{"compound": "N dangling bond (backed by two Si) with added F near the interface of Si3N4 on the polar faces of Al0.25Ga0.75N", "system": "1.8 Å into the amorphous Si3N4 from interface 2, the N face, (000-1), of Al0.25Ga0.75N against Si3N4", "method": "HSE06", "remark": "one site in one model; the site was built around H, so may be tight; a lower structure may be missing; the passivant doesn't stay bonded at the defect; the defect moves or rebonds away from this site; not checked against measurements", "binding energy (positive if bound) relative to interstitial F 4.7 Å into the amorphous Si3N4 (Fermi level at mid-gap of Al0.25Ga0.75N) [eV]": -0.39, "binding energy (positive if bound) relative to interstitial F 4.7 Å into the amorphous Si3N4 (Fermi level at the CBM of Al0.25Ga0.75N) [eV]": -0.39}
{"compound": "N dangling bond (backed by two Si) with added F near the interface of Si3N4 on the polar faces of GaN", "system": "2.5 Å into the amorphous Si3N4 from interface 2, the N face, (000-1), of GaN against Si3N4", "method": "r²SCAN", "remark": "one site in one model; the site was built around H, so may be tight; a lower structure may be missing; the passivant doesn't stay bonded at the defect; the defect moves or rebonds away from this site; not checked against measurements", "binding energy (positive if bound) relative to interstitial F 4.7 Å into the amorphous Si3N4 (Fermi level at the VBM of GaN) [eV]": 4.03, "binding energy (positive if bound) relative to interstitial F 4.7 Å into the amorphous Si3N4 (Fermi level at mid-gap of GaN) [eV]": 2.54, "binding energy (positive if bound) relative to interstitial F 4.7 Å into the amorphous Si3N4 (Fermi level at the CBM of GaN) [eV]": -0.07}